First-principles data

Pd3Te2 [Ibam] was studied in DFT-r2SCAN, where its L* value equals 79, its a* equals 2, its CIE 1976 b* coordinate equals 6 and its CIE 1976 a,b chroma equals 7. Within DFT-r2SCAN, La2ScSn [P4/mmm] is found to have a L* value of 79, an a* of -1, a CIE 1976 b* coordinate of 9 and a CIE 1976 a,b chroma of 10. Within DFT-r2SCAN, Ta6Si5 [Ibam] is found to have a L* value of 75, an a* of 3, a CIE 1976 b* coordinate of 0.00 and a CIE 1976 a,b chroma of 3. La2Ir4Ga3Al [P-4m2] was studied in DFT-r2SCAN, where its L* value equals 78, its a* equals 1, its CIE 1976 b* coordinate equals -2 and its CIE 1976 a,b chroma equals 3. Within DFT-r2SCAN, Ca4MgGa [C2/c] is found to have a L* value of 85, an a* of -2, a CIE 1976 b* coordinate of 10 and a CIE 1976 a,b chroma of 10. Pt3Tl2 [P63/mmc] was studied in DFT-r2SCAN, where its L* value equals 84, its a* equals -3, its CIE 1976 b* coordinate equals 4 and its CIE 1976 a,b chroma equals 5. Within DFT-r2SCAN, Cu4Au3Al4 [I4/mmm] is found to have a L* value of 83, an a* of 3, a CIE 1976 b* coordinate of 3 and a CIE 1976 a,b chroma of 4. Within DFT-r2SCAN, SrPt3In2 [P6/mmm] is found to have a L* value of 85, an a* of -4, a CIE 1976 b* coordinate of 10 and a CIE 1976 a,b chroma of 10. Sr3Ga2Sn3 [Cmcm] was studied in DFT-r2SCAN, where its L* value equals 78, its a* equals -1, its CIE 1976 b* coordinate equals -3 and its CIE 1976 a,b chroma equals 3. Y3Ru2Ag [P4/mmm] was studied in DFT-r2SCAN, where its L* value equals 75, its a* equals -1, its CIE 1976 b* coordinate equals 5 and its CIE 1976 a,b chroma equals 5. Within DFT-r2SCAN, CaY2Pd [P4/mmm] is found to have a L* value of 81, an a* of 0.00, a CIE 1976 b* coordinate of 7 and a CIE 1976 a,b chroma of 7. MgIr3B [P-62m] was studied in DFT-r2SCAN, where its L* value equals 80, its a* equals -2, its CIE 1976 b* coordinate equals -1 and its CIE 1976 a,b chroma equals 2.